Calculated properties

r²SCAN+rVV10 gives the (0001) surface of O8S2ScTl (space group P-3m1, #164) a surface energy of 0.29 J/m2.
r²SCAN+rVV10 predicts that the (001) surface of AlP3Sr3 (space group Cmce, #64) has a surface energy of 0.60 J/m2.
r²SCAN predicts that the (110) surface of NaNi4H8 (space group I-4m2) (no spin) has a surface energy of 0.48 J/m2.
r²SCAN gives the (110) surface of AlFe4Ge (space group F-43m, #216) a surface energy of 1.06 J/m2.
r²SCAN predicts that the (001) surface of In2Pd8Te (space group P4/mmm, #123) has a surface energy of 0.99 J/m2.
r²SCAN gives the (001) surface of Mo4Sc3 (space group I4/mmm, #139) a surface energy of 0.83 J/m2.
r²SCAN predicts that the (100) surface of Mo2NbW3 (space group Imma, #74) has a surface energy of 3.20 J/m2.
r²SCAN gives the (100) surface of tetragonal N3Nb4 a surface energy of 1.76 J/m2.